Calculated properties

Ir2W (C2/m, no. 12)
functional: DFT (r2SCAN)
mean distance d_avg of the 12 nearest atoms from the W site: 2.741 angstrom

Co3Ir3W2 (Pm, no. 6)
functional: DFT (r2SCAN)
mean distance d_avg of the 12 nearest atoms from the W site: 2.659 angstrom